Computed values

crystal  symmetry  method  theoretical band-gap energy [eV]
rhombohedral Mg$_2$AlGa$_3$O$_8$  R$\bar{3}$m  HSE06  5.36